{"formula": "TiSnS4", "sg": "Pc", "case": "+2.4% biaxial strain in the (001) plane", "xc": "DFT (PBEsol)", "average volume per atom [Å³ per atom]": 19.6}